Relaxed structures from a DFT study of interstitial H near the interface of HfO2/SiO2 on Si(001)

They can include metastable forms and reference structures, such as a clean host or a free molecule. Learned potentials proposed many of the starting structures, and made any amorphous part.

A periodic cell (H5Hf33O130Si122, charge +1), relaxed in r2SCAN:
290
Lattice="10.8885 0 0 0 10.8885 0 1.0762 -0.3654 37.9438" pbc="T T T"
O 2.866 2.722 0.112
O 8.326 8.108 0.161
Si 4.038 3.853 0.29
Si 9.465 9.269 0.262
Si 1.605 1.729 0.415
Si 1.99 7.024 0.414
Si 4.09 9.356 0.399
Si 7.212 6.968 0.489
Si 7.516 1.799 0.559
Si 9.191 3.574 0.592
Si 2.832 0.038 1.598
Si 5.681 2.776 1.647
Si 0.238 8.148 1.553
Si 8.484 0.018 1.706
Si 3.037 5.448 1.738
Si 5.636 8.188 1.728
Si 0.11 2.762 1.844
Si 8.318 5.381 1.786
Si 4.276 1.368 2.965
Si 9.784 6.789 3
Si 1.536 9.53 2.998
Si 7.034 9.568 3.037
Si 1.563 4.147 3.076
Si 4.354 6.801 3.128
Si 9.789 1.292 3.184
Si 6.935 4.101 3.151
Si 5.634 0.023 4.377
Si 2.934 2.727 4.372
Si 8.356 2.704 4.433
Si 0.219 5.487 4.44
Si 2.92 8.187 4.382
Si 8.403 8.164 4.365
Si 5.655 5.463 4.531
Si 0.261 10.837 4.489
Si 1.612 1.368 5.788
Si 6.987 1.361 5.775
Si 4.257 4.076 5.795
Si 9.738 4.088 5.773
Si 1.575 6.843 5.779
Si 7.063 6.834 5.804
Si 4.291 9.541 5.761
Si 9.739 9.496 5.789
Si 8.367 -0.005 7.109
Si 0.22 2.727 7.13
Si 5.643 2.727 7.133
Si 2.917 5.468 7.13
Si 5.667 8.189 7.136
Si 2.957 0.015 7.158
Si 8.399 5.448 7.162
Si 0.211 8.158 7.158
Si 4.321 1.378 8.521
Si 9.722 1.359 8.473
Si 1.568 4.114 8.49
Si 7.004 4.081 8.495
Si 4.3 6.806 8.49
Si 9.751 6.807 8.535
Si 1.575 9.526 8.497
Si 7.034 9.546 8.502
Si 11.062 -0.022 9.828
Si 8.353 2.706 9.849
Si 2.962 2.784 9.835
Si 5.7 0.025 9.867
Si 5.655 5.445 9.86
Si 11.106 5.443 9.883
Si 2.956 8.178 9.855
Si 8.375 8.178 9.876
Si 1.569 1.379 11.072
Si 9.69 4.084 11.193
Si 1.591 6.821 11.22
Si 6.995 6.817 11.222
Si 4.359 9.536 11.196
Si 7.034 1.358 11.287
Si 4.324 4.104 11.273
Si 9.713 9.537 11.268
Si 2.973 0.085 12.404
Si 11.068 2.656 12.431
Si 2.971 5.514 12.606
Si 8.348 5.463 12.574
Si 5.686 8.184 12.631
Si 11.117 8.175 12.582
Si 8.336 -0.037 12.698
Si 5.684 2.729 12.658
Si 1.535 4.04 13.711
Si 1.675 9.608 13.754
Si 4.288 1.311 13.934
Si 9.794 1.326 13.929
Si 9.74 6.816 13.936
Si 7.021 4.123 14.028
Si 4.259 6.921 14.047
Si 7.006 9.485 14.157
Si 2.631 2.516 15.064
Si 10.947 5.184 15.075
Si 0.566 0.189 15.171
Si 8.739 2.974 15.184
Si 3.286 8.773 15.227
Si 5.1 10.401 15.248
Si 5.858 5.77 15.306
Si 8.243 7.848 15.459
O 1.577 1.394 15.626
O 9.855 4.086 15.694
O 7.066 6.766 15.779
H 0.852 5.81 16.157
O 3.068 3.339 16.402
O 8.182 2.198 16.516
H 5.374 -0.054 16.649
O 11.205 10.253 16.577
O 5.111 5.413 16.716
O 2.497 8.65 16.699
O 8.913 8.11 16.952
Si 1.289 9.362 17.538
Si 2.597 3.39 17.944
O 6.477 3.562 17.907
Si 7.862 2.731 18.003
O 10.031 5.922 17.985
O 1.071 3.979 18.076
Si 5.309 4.658 18.115
Si 9.79 7.513 18.184
O 11.228 8.252 18.24
O 9.223 3.482 18.517
O 2.691 1.906 18.562
O 3.825 4.221 18.64
Si 10.505 4.503 18.628
O 1.968 10.261 18.709
O 7.456 1.516 18.968
O 5.938 5.589 19.292
Si 2.073 0.773 19.509
O 9.008 7.743 19.627
O 0.572 1.302 19.881
O 6.676 10.087 19.977
Si 7.54 0.563 20.246
O 10.731 4.76 20.206
O 9.132 0.269 20.449
Si 6.376 5.196 20.797
O 2.93 0.606 20.872
Si 10.399 1.051 21.041
O 7.824 4.556 21.097
Si 9.199 8 21.214
Hf 6.002 8.807 21.283
O 5.279 4.161 21.438
O 6.362 6.666 21.512
O 7.077 1.228 21.642
O 10.351 8.978 21.596
O 3.25 5.774 21.658
Hf 9.723 4.482 21.799
O 10.031 2.431 21.897
O 4.152 8.252 21.906
O 7.848 8.567 22.042
O 9.334 6.594 22.083
O 1.55 7.723 22.134
O 2.837 3.162 22.171
Si 3.882 4.379 22.184
O 11.065 0.305 22.326
Si 3.009 7.2 22.361
O 5.41 10.282 22.563
Hf 3.137 1.058 22.773
O 11.287 4.824 23.146
Hf 0.693 9.255 23.109
Hf 7.575 6.635 23.307
O 2.588 9.979 23.29
Hf 6.574 0.865 23.516
O 4.903 1.975 23.586
O 1.589 1.836 23.747
O 3.835 4.612 23.847
O 6.461 5.011 23.823
Hf 10.432 1.566 23.932
O 8.399 1.999 24.008
O 8.852 4.876 23.954
O 3.333 7.214 24.04
O 5.877 7.617 24.043
Hf 4.444 9.195 24.095
Hf 1.843 3.847 24.171
O 11.454 7.843 24.64
Hf 10.422 6.047 24.714
O 10.623 10.634 24.729
O 8.721 7.465 24.767
O 6.201 10.164 24.888
Hf 7.504 3.624 25.005
Hf 5.032 5.936 24.972
O 3.702 0.374 25.062
O 10.988 3.088 25.262
O 1.366 5.497 25.468
O 6.58 1.68 25.561
Hf 4.535 2.212 25.718
O 2.713 3.034 25.917
O 5.582 4.027 25.947
Hf 2.142 7.344 25.98
O 3.702 8.792 26.007
O 6.69 6.294 26.322
O 3.747 6.046 26.496
O 8.594 9.797 26.506
O 9.777 6.015 26.6
Hf 6.821 -0.195 26.729
Hf 8.298 7.602 26.748
O 1.255 9.143 26.838
Hf 10.509 10.449 26.773
O 1.436 0.802 26.86
O 7.985 3.773 26.909
Hf 3.006 10.496 26.865
O 9.907 1.476 27.051
Hf 0.921 2.739 27.143
O 4.691 0.888 27.373
O 6.494 8.847 27.54
Hf 6.5 4.94 27.878
O 9.954 7.97 28.005
O 1.927 6.932 28.055
O 7.231 1.134 28.241
O 10.377 3.931 28.211
O 2.216 3.821 28.338
Hf 8.857 2.52 28.38
O 4.881 3.681 28.471
Hf 3.35 5.494 28.456
O 8.006 6.198 28.541
Hf 9.939 5.882 28.742
O 5.199 6.401 28.824
O 2.738 9.721 28.814
Hf 11.701 8.538 28.949
O 10.603 10.353 28.888
Hf 5.581 1.939 29.211
Hf 5.782 8.334 29.319
O 0.948 1.881 29.382
O 7.284 3.499 29.407
O 5.317 10.326 29.801
O 3.714 1.492 29.896
O 11.052 6.983 30.107
Hf 2.364 3.007 30.2
O 9.288 1.916 30.272
O 2.909 5.237 30.384
O 7.334 8.196 30.386
Hf 3.463 10.386 30.491
Hf 10.884 0.52 30.584
O 9.534 4.704 30.735
H 3.535 7.519 30.68
O 4.18 8.241 30.759
O 1.02 9.381 30.874
O 5.847 2.528 31.24
Hf 7.928 3.286 31.399
O 1.966 0.855 31.637
O 1.066 3.733 31.64
Si 10.578 4.54 31.949
Si 7.689 8.439 31.944
O 3.522 3.434 32.039
O 7.045 4.972 32.055
Hf 11.152 7.909 32.139
O 9.162 7.895 32.19
O 9.871 0.084 32.262
O 2.42 7.262 32.349
O 7.44 9.99 32.288
Si 4.839 2.646 32.526
Hf 2.513 5.212 32.477
O 7.822 1.737 32.608
O 11.246 5.858 32.599
O 3.326 9.855 32.673
O 6.472 7.637 32.778
Si 8.398 0.269 32.914
O 4.273 1.177 32.927
Si 2.795 0.486 33.016
O 9.766 3.623 33.047
O 4.715 5.99 33
Si 6.374 5.967 33.104
Hf 4.047 7.965 33.177
O 5.436 3.374 33.854
O 11.204 8.721 33.937
O 1.958 0.739 34.334
O 2.416 5.213 34.434
O 8.245 0.085 34.53
O 7.194 5.853 34.498
Si 9.988 3.447 34.719
O 3.376 7.609 34.942
O 11.512 2.868 35.029
O 8.782 2.524 35.225
O 9.238 7.484 35.218
O 3.477 2.56 35.309
O 9.648 4.928 35.259
Si 1.959 1.947 35.444
Si 5.105 2.824 35.382
Si 10.731 8.153 35.373
O 6.192 1.595 35.495
Si 8.491 6.068 35.475
Si 2.375 6.41 35.516
Si 7.803 1.261 35.553
O 11.77 6.967 35.743
O 5.43 3.825 36.622
O 10.803 9.236 36.601
O 1.862 1.268 36.904
O 8.153 0.798 37.044
O 2.799 5.837 36.962
O 7.869 5.988 36.966
H 5.797 9.549 37.114
H 10.742 3.621 37.196
O 4.087 7.843 37.87

A periodic cell (H5Hf33O130Si122, charge +1), relaxed in r2SCAN:
290
Lattice="10.8885 0 0 0 10.8885 0 1.0762 -0.3654 37.9438" pbc="T T T"
O 2.868 2.739 0.104
O 8.331 8.115 0.151
Si 9.466 9.281 0.246
Si 4.047 3.864 0.276
Si 1.612 1.742 0.419
Si 2.026 7.071 0.362
Si 4.12 9.403 0.404
Si 7.212 6.983 0.49
Si 7.521 1.807 0.562
Si 9.194 3.586 0.591
Si 0.255 8.162 1.52
Si 2.844 0.061 1.606
Si 5.686 2.791 1.643
Si 8.495 0.028 1.703
Si 3.043 5.477 1.703
Si 5.646 8.209 1.732
Si 0.116 2.778 1.842
Si 8.324 5.395 1.782
Si 4.285 1.39 2.969
Si 9.799 6.807 2.982
Si 1.542 9.541 2.986
Si 7.046 9.585 3.038
Si 6.941 4.115 3.147
Si 1.574 4.173 3.058
Si 4.356 6.815 3.117
Si 9.798 1.304 3.181
Si 5.643 0.039 4.376
Si 8.362 2.716 4.428
Si 2.941 2.752 4.365
Si 0.227 5.504 4.429
Si 2.924 8.199 4.375
Si 8.418 8.177 4.357
Si 0.27 -0.041 4.482
Si 5.659 5.478 4.523
Si 1.619 1.384 5.778
Si 6.994 1.375 5.774
Si 4.264 4.093 5.792
Si 9.746 4.103 5.763
Si 7.071 6.848 5.794
Si 1.581 6.857 5.774
Si 9.747 9.509 5.786
Si 4.296 9.553 5.754
Si 8.374 0.008 7.106
Si 0.225 2.739 7.123
Si 5.648 2.741 7.13
Si 2.922 5.483 7.127
Si 5.673 8.202 7.129
Si 2.963 0.029 7.151
Si 8.405 5.46 7.154
Si 0.217 8.171 7.155
Si 4.326 1.39 8.516
Si 9.728 1.372 8.469
Si 1.573 4.126 8.485
Si 7.01 4.094 8.491
Si 4.305 6.82 8.486
Si 9.755 6.819 8.53
Si 1.58 9.54 8.493
Si 7.038 9.558 8.497
Si 11.066 -0.01 9.825
Si 8.357 2.718 9.846
Si 2.965 2.795 9.831
Si 5.704 0.035 9.863
Si 5.659 5.457 9.857
Si 11.108 5.454 9.879
Si 2.96 8.191 9.851
Si 8.378 8.188 9.872
Si 1.572 1.391 11.07
Si 9.693 4.096 11.191
Si 1.594 6.831 11.215
Si 6.999 6.828 11.22
Si 4.362 9.547 11.194
Si 7.036 1.369 11.283
Si 4.326 4.115 11.269
Si 9.715 9.547 11.265
Si 2.976 0.097 12.402
Si 11.069 2.666 12.429
Si 2.973 5.524 12.603
Si 8.35 5.474 12.573
Si 5.688 8.193 12.63
Si 11.118 8.184 12.579
Si 8.337 -0.028 12.696
Si 5.686 2.738 12.656
Si 1.535 4.051 13.71
Si 1.677 9.618 13.748
Si 4.288 1.322 13.934
Si 9.794 1.336 13.927
Si 9.741 6.826 13.937
Si 7.023 4.132 14.025
Si 4.26 6.928 14.046
Si 7.007 9.494 14.157
Si 2.629 2.525 15.064
Si 10.946 5.192 15.076
Si 0.566 0.195 15.166
Si 8.738 2.982 15.186
Si 3.285 8.78 15.224
Si 5.099 10.41 15.246
Si 5.858 5.775 15.307
Si 8.243 7.858 15.461
O 1.576 1.4 15.622
O 9.853 4.093 15.693
O 7.064 6.774 15.776
H 0.849 5.818 16.159
O 3.058 3.349 16.402
O 8.176 2.205 16.514
H 5.373 -0.046 16.648
O 11.2 10.256 16.568
O 5.115 5.414 16.717
O 2.49 8.652 16.692
O 8.907 8.116 16.957
Si 1.284 9.365 17.532
Si 2.588 3.398 17.946
O 6.465 3.553 17.914
Si 7.855 2.729 18.006
O 10.024 5.927 17.989
O 1.062 3.986 18.079
Si 5.304 4.658 18.119
Si 9.784 7.518 18.189
O 11.222 8.258 18.238
O 9.214 3.486 18.516
O 2.68 1.913 18.561
O 3.817 4.228 18.64
Si 10.495 4.507 18.633
O 1.964 10.266 18.698
O 7.458 1.508 18.968
O 5.934 5.586 19.296
Si 2.064 0.775 19.504
O 9.004 7.746 19.633
O 11.451 1.298 19.877
O 6.666 10.082 19.982
Si 7.533 0.556 20.25
O 10.719 4.761 20.212
O 9.126 0.261 20.455
Si 6.368 5.191 20.803
O 2.924 0.603 20.864
Si 10.394 1.045 21.043
O 7.816 4.549 21.1
Si 9.187 7.996 21.224
Hf 5.99 8.802 21.291
O 5.271 4.155 21.441
O 6.353 6.66 21.521
O 7.069 1.223 21.644
O 10.341 8.97 21.61
O 3.243 5.768 21.671
Hf 9.712 4.478 21.807
O 10.026 2.425 21.898
O 4.143 8.243 21.92
O 7.836 8.563 22.049
O 9.32 6.589 22.09
O 2.827 3.158 22.172
Si 3.876 4.372 22.191
O 1.539 7.71 22.153
O 11.066 0.3 22.325
Si 3 7.192 22.378
O 5.4 10.272 22.571
Hf 3.123 1.047 22.767
O 11.278 4.825 23.148
Hf 0.686 9.249 23.12
Hf 7.563 6.628 23.319
O 2.581 9.972 23.292
Hf 6.566 0.855 23.52
O 4.882 1.953 23.579
O 1.582 1.83 23.748
O 6.452 5.002 23.837
Hf 10.424 1.558 23.931
O 3.831 4.6 23.855
O 8.396 1.99 24.009
O 8.844 4.869 23.958
O 3.324 7.206 24.058
O 5.866 7.606 24.06
Hf 4.433 9.191 24.113
Hf 1.834 3.842 24.168
Hf 10.412 6.045 24.72
O 11.445 7.843 24.662
O 10.621 10.623 24.727
O 8.705 7.456 24.783
O 6.202 10.152 24.891
Hf 7.497 3.611 25.014
Hf 5.025 5.924 24.99
O 3.697 0.347 25.079
O 10.98 3.083 25.255
O 6.564 1.675 25.546
O 1.356 5.491 25.472
Hf 4.523 2.203 25.707
O 2.7 3.027 25.909
O 5.574 4.014 25.959
Hf 2.136 7.33 26
O 3.698 8.779 26.03
O 6.678 6.281 26.343
O 3.734 6.027 26.514
O 8.59 9.779 26.516
O 9.766 6.002 26.604
Hf 6.81 -0.228 26.741
Hf 8.278 7.591 26.767
Hf 10.508 10.436 26.768
O 1.441 0.788 26.867
O 7.981 3.759 26.917
O 1.261 9.134 26.867
Hf 3.011 10.485 26.897
O 9.912 1.463 27.037
Hf 0.918 2.727 27.131
O 4.678 0.906 27.366
O 6.479 8.835 27.562
Hf 6.495 4.917 27.896
O 9.949 7.953 28.013
O 1.919 6.913 28.078
O 7.247 1.134 28.205
O 10.376 3.914 28.205
O 2.213 3.801 28.332
Hf 8.86 2.498 28.377
O 4.88 3.685 28.497
Hf 3.357 5.476 28.475
O 8.008 6.173 28.56
Hf 9.937 5.858 28.731
O 5.192 6.399 28.844
O 2.752 9.713 28.873
O 10.6 10.344 28.877
Hf 11.688 8.525 28.956
Hf 5.581 1.888 29.202
O 0.914 1.866 29.382
O 7.291 3.476 29.413
Hf 5.718 8.334 29.362
O 5.372 10.462 29.691
O 3.707 1.503 29.903
O 11.029 6.958 30.115
Hf 2.342 2.97 30.184
O 9.272 1.885 30.281
O 2.875 5.185 30.397
O 7.297 8.188 30.401
Hf 3.566 10.371 30.523
Hf 10.875 0.482 30.586
O 9.556 4.667 30.752
O 4.336 8.418 30.894
O 0.907 9.339 30.892
O 5.862 2.478 31.241
H 2.726 7.329 31.198
Hf 7.942 3.251 31.391
O 1.941 0.811 31.626
O 1.079 3.684 31.69
O 3.527 3.368 32.041
Si 10.597 4.519 31.97
Si 7.618 8.429 31.956
O 7.056 4.948 32.053
O 2.453 7.236 32.129
Hf 11.02 7.886 32.12
O 9.819 0.008 32.242
O 9.066 7.842 32.234
O 7.366 9.97 32.335
Si 4.849 2.576 32.515
Hf 2.56 5.11 32.478
O 7.825 1.719 32.629
O 11.273 5.85 32.593
O 3.251 9.819 32.729
O 6.422 7.607 32.814
Si 8.37 0.241 32.925
O 4.255 1.11 32.895
Si 2.748 0.454 33.017
O 4.699 5.937 32.951
Hf 4.206 8.012 33.014
O 9.771 3.619 33.072
Si 6.355 5.902 33.109
O 5.436 3.323 33.839
O 11.188 8.685 33.912
O 1.922 0.757 34.331
O 2.4 5.222 34.411
O 8.245 0.061 34.544
O 7.177 5.826 34.504
Si 9.982 3.44 34.739
O 3.359 7.613 34.729
O 11.51 2.879 35.056
O 8.782 2.507 35.236
O 9.237 7.465 35.216
O 3.477 2.549 35.3
O 9.632 4.917 35.285
Si 5.107 2.8 35.378
Si 2.405 6.462 35.446
Si 10.728 8.144 35.364
O 6.19 1.568 35.501
Si 1.953 1.949 35.452
Si 8.475 6.057 35.484
Si 7.804 1.243 35.563
O 11.798 6.989 35.739
O 5.441 3.815 36.603
O 10.788 9.242 36.579
O 1.869 1.265 36.91
O 2.89 5.917 36.883
O 7.848 6.003 36.972
O 8.153 0.789 37.056
H 5.847 9.611 37.136
H 10.75 3.634 37.199
O 4.116 7.906 37.842

A periodic cell (H5Hf33O130Si122, charge -1), relaxed in r2SCAN:
290
Lattice="10.8885 0 0 0 10.8885 0 1.0762 -0.3654 37.9438" pbc="T T T"
O 2.858 2.758 0.172
O 8.309 8.125 0.223
Si 4.04 3.882 0.287
Si 9.454 9.28 0.265
Si 1.596 1.757 0.418
Si 2.005 7.069 0.368
Si 4.107 9.412 0.42
Si 7.508 1.803 0.544
Si 7.189 6.981 0.495
Si 9.177 3.592 0.598
Si 0.24 8.161 1.538
Si 2.826 0.074 1.614
Si 5.679 2.793 1.643
Si 8.481 0.037 1.712
Si 3.027 5.485 1.719
Si 5.63 8.212 1.746
Si 8.303 5.395 1.794
Si 0.096 2.781 1.852
Si 4.272 1.397 2.972
Si 9.781 6.808 2.992
Si 1.526 9.547 2.993
Si 7.031 9.591 3.045
Si 1.557 4.177 3.066
Si 4.337 6.823 3.129
Si 9.779 1.312 3.191
Si 6.924 4.113 3.156
Si 5.624 0.043 4.382
Si 8.344 2.72 4.44
Si 2.924 2.756 4.37
Si 0.209 5.505 4.438
Si 2.906 8.207 4.385
Si 8.4 8.181 4.365
Si 0.252 -0.037 4.488
Si 5.64 5.48 4.529
Si 1.601 1.387 5.783
Si 6.975 1.377 5.782
Si 4.244 4.097 5.799
Si 9.728 4.106 5.774
Si 7.052 6.849 5.8
Si 1.562 6.861 5.78
Si 9.73 9.513 5.792
Si 4.279 9.558 5.762
Si 8.356 0.01 7.112
Si 0.207 2.74 7.129
Si 5.627 2.744 7.136
Si 2.903 5.487 7.132
Si 5.654 8.203 7.135
Si 2.943 0.032 7.157
Si 8.385 5.463 7.161
Si 11.087 8.173 7.162
Si 4.306 1.391 8.522
Si 9.708 1.375 8.477
Si 1.554 4.129 8.487
Si 6.988 4.096 8.496
Si 4.287 6.823 8.494
Si 9.736 6.821 8.535
Si 1.562 9.542 8.499
Si 7.022 9.558 8.5
Si 11.046 -0.01 9.831
Si 2.945 2.797 9.833
Si 5.687 0.034 9.865
Si 8.334 2.72 9.852
Si 5.64 5.458 9.865
Si 11.089 5.454 9.882
Si 2.941 8.193 9.859
Si 8.358 8.188 9.877
Si 1.55 1.396 11.07
Si 9.669 4.102 11.194
Si 1.573 6.831 11.219
Si 6.983 6.827 11.228
Si 4.35 9.546 11.199
Si 7.014 1.367 11.289
Si 4.306 4.113 11.274
Si 9.693 9.546 11.27
Si 2.965 0.105 12.393
Si 11.038 2.666 12.425
Si 2.951 5.52 12.605
Si 8.334 5.478 12.587
Si 5.673 8.188 12.64
Si 11.094 8.18 12.583
Si 8.312 -0.033 12.701
Si 5.665 2.737 12.662
Si 1.501 4.051 13.701
Si 1.667 9.619 13.722
Si 4.264 1.325 13.941
Si 9.767 1.335 13.925
Si 7.007 4.126 14.03
Si 9.721 6.833 13.96
Si 4.249 6.912 14.049
Si 6.989 9.49 14.173
Si 0.546 0.187 15.139
Si 2.595 2.533 15.059
Si 10.922 5.187 15.087
Si 8.708 2.967 15.206
Si 3.265 8.768 15.199
Si 5.073 10.406 15.248
Si 5.843 5.757 15.323
Si 8.225 7.86 15.501
O 1.55 1.393 15.604
O 9.828 4.084 15.68
O 7.043 6.771 15.768
H 0.829 5.807 16.168
O 3.003 3.399 16.369
O 8.141 2.188 16.522
O 11.16 10.212 16.507
O 2.451 8.611 16.64
H 5.339 -0.055 16.651
O 5.122 5.371 16.725
O 8.865 8.112 16.997
Si 1.252 9.336 17.486
Si 2.546 3.421 17.926
O 6.429 3.491 17.941
Si 7.837 2.691 18.039
O 9.977 5.924 17.995
O 1.028 4.017 18.063
Si 5.296 4.629 18.147
Si 9.76 7.513 18.235
O 11.21 8.232 18.2
O 2.619 1.909 18.457
O 9.197 3.476 18.485
O 3.79 4.215 18.625
O 1.942 10.269 18.599
Si 10.46 4.51 18.658
O 7.497 1.454 18.989
O 5.931 5.57 19.295
Si 2.031 0.77 19.423
O 9.053 7.777 19.688
O 11.421 1.27 19.82
O 6.671 10.041 20.004
O 10.688 4.746 20.221
Si 7.544 0.501 20.292
O 9.143 0.21 20.501
O 2.949 0.586 20.726
Si 6.369 5.176 20.816
O 7.802 4.482 21.036
Si 10.421 1.013 21.051
Si 9.193 7.993 21.305
Hf 5.955 8.776 21.343
O 5.248 4.148 21.415
O 6.385 6.627 21.538
O 4.091 8.169 21.523
O 7.06 1.184 21.663
O 3.189 5.753 21.699
Hf 9.667 4.431 21.831
O 10.322 8.972 21.756
O 10.036 2.389 21.884
O 2.823 3.15 22.096
O 9.326 6.551 22.1
O 7.835 8.53 22.091
Si 3.859 4.371 22.179
O 1.564 7.751 22.184
O 11.209 0.314 22.287
Si 3.046 7.24 22.321
Hf 3.102 1.051 22.628
O 5.393 10.182 22.649
O 11.253 4.754 23.1
Hf 0.762 9.285 23.182
Hf 7.556 6.642 23.376
O 2.702 10.021 23.354
O 4.8 1.805 23.539
Hf 6.57 0.799 23.558
O 1.659 1.804 23.757
O 3.849 4.56 23.843
O 6.435 4.991 23.817
O 8.84 4.861 23.934
Hf 10.477 1.563 23.967
O 8.431 1.951 24.01
O 3.419 7.297 23.989
O 5.878 7.619 24.073
Hf 1.837 3.841 24.158
Hf 4.46 9.273 24.363
Hf 10.452 6.088 24.617
O 8.773 7.487 24.747
O 11.488 7.921 24.722
O 10.724 10.64 24.737
O 6.359 10.103 24.927
Hf 7.494 3.583 24.996
Hf 5.019 5.92 24.993
O 11.031 3.04 25.264
O 1.418 5.537 25.296
O 3.932 0.187 25.39
O 6.531 1.68 25.492
Hf 4.487 2.224 25.698
O 2.687 3.082 25.895
O 5.585 4.009 25.968
Hf 2.107 7.308 26.095
O 3.751 8.701 26.209
O 6.762 6.251 26.252
O 9.89 5.989 26.491
O 3.737 6.06 26.547
O 8.715 9.818 26.495
Hf 8.377 7.579 26.765
Hf 10.668 10.425 26.813
Hf 6.95 10.568 26.797
O 1.592 0.743 26.948
O 8.048 3.691 26.86
O 1.402 9.102 27.029
O 10.005 1.429 27.052
Hf 1.034 2.675 27.195
Hf 3.219 10.431 27.248
O 4.523 1.374 27.488
O 6.677 8.714 27.529
Hf 6.623 4.96 27.853
O 1.503 6.596 27.958
O 10.007 7.979 27.964
O 7.202 1.13 28.221
O 10.432 3.864 28.179
Hf 8.916 2.469 28.355
O 2.29 3.798 28.374
O 8.209 6.123 28.443
O 4.911 3.885 28.543
Hf 3.407 5.595 28.56
Hf 10.194 5.846 28.598
O 5.4 6.29 28.83
O 4.755 10.108 28.777
O 10.509 10.327 28.889
H 3.499 7.616 28.98
Hf 5.586 2.152 29.113
Hf 11.652 8.523 29.052
Hf 5.559 8.232 29.224
O 2.282 10.026 29.179
O 0.967 1.872 29.39
O 7.341 3.505 29.365
O 3.89 1.513 30.039
Hf 2.398 2.975 30.232
O 11.03 6.924 30.163
O 9.265 1.869 30.256
O 7.198 8.286 30.293
O 2.916 5.136 30.419
Hf 3.553 10.425 30.535
Hf 10.886 0.48 30.589
O 9.571 4.614 30.763
O 4.6 8.752 31.013
O 11.556 9.354 30.987
O 5.876 2.6 31.242
Hf 7.945 3.294 31.375
O 1.967 0.881 31.614
O 1.096 3.696 31.672
Si 7.603 8.475 31.831
Si 10.604 4.483 31.976
O 3.518 3.412 32.114
O 7.101 4.985 32.088
O 9.055 7.885 32.143
O 2.411 7.26 32.222
Hf 11.029 7.837 32.16
O 7.44 10.041 32.222
O 9.879 0.199 32.321
Si 4.858 2.633 32.52
Hf 2.533 5.232 32.463
O 7.791 1.78 32.649
O 11.239 5.8 32.66
O 3.147 9.873 32.745
O 6.468 7.655 32.761
Si 8.383 0.306 32.898
O 4.28 1.149 32.921
O 4.72 5.984 32.934
Hf 4.05 8.013 32.946
Si 2.753 0.522 33.015
O 9.796 3.582 33.1
Si 6.372 5.999 33.078
O 5.455 3.347 33.869
O 11.132 8.722 33.946
O 1.92 0.85 34.326
O 2.446 5.241 34.439
O 8.194 0.078 34.523
O 7.152 5.888 34.518
Si 9.978 3.453 34.747
O 3.418 7.669 34.834
O 11.508 2.936 35.13
O 8.804 2.501 35.29
O 9.592 4.918 35.307
O 9.24 7.472 35.29
O 3.488 2.588 35.371
Si 5.114 2.837 35.385
Si 2.449 6.5 35.439
Si 10.736 8.148 35.379
Si 1.957 2.009 35.459
Si 8.449 6.074 35.48
Si 7.797 1.249 35.553
O 6.189 1.605 35.565
O 11.827 7.016 35.765
O 5.439 3.841 36.639
O 10.781 9.242 36.622
O 1.865 1.295 36.921
O 2.875 5.918 36.91
O 7.83 6.007 36.99
O 8.148 0.767 37.057
H 10.755 3.673 37.229
H 5.836 9.618 37.157
O 4.096 7.916 37.902
